DFT results

parallel bilayer MoSi2N4 sliding AbBcBbA BcCaCcB → AbBcBbA CaAbAaC (sites lettered from the bottom, anions in capitals) (2 GPa pressure applied perpendicular to the layers, first letter is the lowest site, anion sites in capitals) was studied in r²SCAN+rVV10 (remark: not checked against measurements), where its C11 component of the monolayer's 2D stiffness tensor equals 579.1 N/m and its C12 component of the monolayer's 2D stiffness tensor equals 167.3 N/m. an antiparallel bilayer of Bi2Se3 sliding from AbCaB CbAcB to AbCaB AcBaC stacking (stacking order: bottom → top, anions: uppercase) was studied in DFT (LDA) (remark: not checked against measurements), where its C11 component of the monolayer's 2D stiffness tensor equals 69.8 N/m and its C12 component of the monolayer's 2D stiffness tensor equals 19.3 N/m.